DFT results

formula  space group  functional  mean distance from the V site to its 5 nearest neighbours [Å]
Ca2VN3  C2/c  DFT-HSE06  1.976